Simulation summary

ZnMe2 adsorbed on hydroxylated β-Ga2O3(010), with 5.8 terminal OH and 5.8 bridging OH per nm², coverage 0.73 per nm², reacted: split into ZnCH3 (on O) and CH3 (on Ga), 1 Zn-C bond opened
functional: rev-vdW-DF2//r²SCAN+rVV10
remark: not checked against measurements; other products may be lower
reactive adsorption energy relative to the gas-phase molecule (negative = exothermic): -1.06 eV

HF on pristine rutile-type GeO2(110), coverage 0.93 per nm², reacted: split into F (on Ge) and H (on O), 1 F-H bond opened
functional: HSE06-D3//r²SCAN+rVV10
remark: not checked against measurements; depends on the slab's thickness
reactive adsorption energy relative to the gas-phase molecule (negative = exothermic): -1.81 eV

In(CH3)3* on clean GaAs(110), coverage 0.74 per nm², reacted: split into InC2H6 (on As) and CH3 (on Ga), 1 In-C bond opened
functional: ωB97M-V//r²SCAN+rVV10
remark: the same calculation in r2SCAN+rVV10 missed its lab check; other products may be lower
reactive adsorption energy relative to the gas-phase molecule (negative = exothermic): -1.85 eV

NH2 on bare θ-TaN(0001) with an Ta outermost layer, coverage 1.12 per nm², reacted: split into NH (on Ta) and H (on Ta), 1 N-H bond opened
functional: vdW-DF2
remark: the same calculation in r2SCAN+rVV10 missed its lab check; the surface is metastable, as it has a lower form; other products may be lower
reactive adsorption energy relative to the gas-phase molecule (negative = exothermic): -5.76 eV

Sn(NMe2)4 adsorbed on bare Si0.5Ge0.5(100), with buckled dimers (p(2×2)), coverage 0.82 per nm², reacted: split into SnC6H18N3 (on Ge and Si) and C2H6N (on Si), 1 Sn-N bond opened
functional: RPBE-D3//r²SCAN+rVV10
remark: the same calculation in r2SCAN+rVV10 missed its lab check; one random arrangement of the alloy; other products may be lower
reactive adsorption energy relative to the gas-phase molecule (negative = exothermic): -4.28 eV

CH2 adsorbate on Si(111) with a complete Si–H termination layer, coverage 0.87 per nm², reacted: CH3 (with H from the surface, on Si)
functional: RPBE-D3//r²SCAN+rVV10
remark: not checked against measurements
reactive adsorption energy relative to the gas-phase molecule (negative = exothermic): -4.78 eV

adsorbed NF3 on clean NiAl(110), coverage 1.08 per nm², reacted: split into N (on Al and Ni) and 3 × F (on Al), 3 F-N bonds opened
functional: vdW-DF2
remark: the same calculation in r2SCAN+rVV10 missed its lab check; other products may be lower
reactive adsorption energy relative to the gas-phase molecule (negative = exothermic): -11.23 eV

adsorbed HF on clean GaN(10-10), coverage 1.01 per nm², reacted: split into F (on Ga) and H (on N), 1 F-H bond opened
functional: r²SCAN+rVV10
remark: not checked against measurements
reactive adsorption energy relative to the gas-phase molecule (negative = exothermic): -2.81 eV

AlMe adsorbed on hydroxylated α-Al2O3(0001), with 15.3 bridging OH per nm², coverage 0.73 per nm², reacted: AlCH4 (with H from the surface, on O)
functional: HSE06-D3//r²SCAN+rVV10
remark: not checked against measurements; other products may be lower
reactive adsorption energy relative to the gas-phase molecule (negative = exothermic): -3.95 eV

HCl on AlN(0001), top Al atoms three-quarters NH2-terminated and one-quarter NH3-terminated, coverage 1.00 per nm², reacted: split into Cl (unbound) and H (on N), 1 Cl-H bond opened
functional: HSE06-D3//r²SCAN+rVV10
remark: not checked against measurements; the slab has an unscreened polarization field; other products may be lower
reactive adsorption energy relative to the gas-phase molecule (negative = exothermic): -1.25 eV

F2 adsorbed on amorphous SiO2 with 4.1 Si-CH3 per nm², coverage 0.69 per nm², reacted: split into F (on Si) and CH3F (with CH3 from the surface, unbound), 1 F-F bond opened
functional: r²SCAN+rVV10
remark: not checked against measurements; one small patch, and a learned potential made the glass; other products may be lower
reactive adsorption energy relative to the gas-phase molecule (negative = exothermic): -6.45 eV

hydroxylated monoclinic HfO2(-111) with 2.3 terminal OH, 2.3 bridging OH and 2.3 H2O per nm², with HCl adsorbed, coverage 0.76 per nm², reacted: split into Cl (on Hf) and H (on O), 1 Cl-H bond opened
functional: HSE06-D3//r²SCAN+rVV10
remark: not checked against measurements; other products may be lower
reactive adsorption energy relative to the gas-phase molecule (negative = exothermic): -1.78 eV

Cl2 on an otherwise clean Ir(111) surface, coverage 0.98 per nm², reacted: split into 2 × Cl (on Ir), 1 Cl-Cl bond opened
functional: RPBE
remark: the same calculation in r2SCAN+rVV10 missed its lab check
reactive adsorption energy relative to the gas-phase molecule (negative = exothermic): -2.49 eV

HexSH adsorbed on bare Ru(0001), coverage 0.99 per nm², reacted: split into C6H13S (on Ru) and H (on Ru), 1 S-H bond opened
functional: rev-vdW-DF2
remark: the same calculation in r2SCAN+rVV10 missed its lab check; other products may be lower
reactive adsorption energy relative to the gas-phase molecule (negative = exothermic): -3.41 eV

SiCl4 on the fluorinated (0001) surface of wurtzite ZnO, bridging F density 5.6 nm⁻², coverage 0.92 per nm², reacted: split into SiCl3 (on F) and Cl (on Zn), 1 Si-Cl bond opened
functional: RPBE-D3//r²SCAN+rVV10
remark: not checked against measurements; the slab has an unscreened polarization field; other products may be lower
reactive adsorption energy relative to the gas-phase molecule (negative = exothermic): -1.61 eV

SF6 on an otherwise clean Cu(111) surface, coverage 1.14 per nm², reacted: split into SF3 (unbound) and 3 × F (on Cu), 3 S-F bonds opened
functional: vdW-DF2
remark: the same calculation in r2SCAN+rVV10 missed its lab check; other products may be lower
reactive adsorption energy relative to the gas-phase molecule (negative = exothermic): -3.20 eV